- Lu₂S₃ (lutetium sulfide) in R3̄c, no. 167, (0001) surface plane, 12.0 Å film: r2SCAN surface formation energy 0.37 J/m²
- Ga2Al2GeO8 in C2/m, (001) surface, 7.6 Å film: PBE (remark: doubtful: it includes the strain energy of another functional's geometry) surface formation energy 1.33 J/m²
- NiPt in R-3m, (11-20) surface, 8.0 Å film: PBEsol surface formation energy 2.43 J/m²
- FeCo3 in P2/m, (001) surface, 8.1 Å film: PBEsol surface formation energy 2.55 J/m²
- (001) NaCl-type tin selenide surface, 12.0 Å film: r2SCAN (remark: doubtful: it includes the strain energy of another functional's geometry) surface formation energy 0.10 J/m²
- Ta2VN3 in P-62m, (10-11) surface, 7.2 Å film: LDA (remark: doubtful: it includes the strain energy of another functional's geometry) surface formation energy 2.88 J/m²
- rock-salt ScN in Fm-3m, (110) surface, 8.0 Å film: r2SCAN (remark: doubtful: it includes the strain energy of another functional's geometry) surface formation energy 3.10 J/m²
- ZrN in P63/mmc, (10-10) surface, 11.0 Å film: PBE (remark: doubtful: it includes the strain energy of another functional's geometry) surface formation energy 2.06 J/m²
- (110) cubic nickel oxide surface, 4.5 Å film: PBE (remark: not the ground state; doubtful) surface formation energy 0.84 J/m²
- (100) HfNi₂Si₂ surface in I4/mmm, no. 139, 3.8 Å film: RPBE (remark: doubtful: it includes the strain energy of another functional's geometry) surface formation energy 1.86 J/m²
- (100) Y₂Si₃N₄O₃ melilite surface, 3.8 Å film: r2SCAN (remark: doubtful: it includes the strain energy of another functional's geometry) surface formation energy 1.97 J/m²
- AgInTe₂ (silver indium telluride) in R3m, no. 160, (112̄0) surface plane, 9.3 Å film: PBE surface formation energy 0.16 J/m²